DFT results

crystal	symmetry	functional	net magnetization [μ_B/atom]
Nb₅V₇O₃₀	No. 3	r²SCAN+rVV10	0.00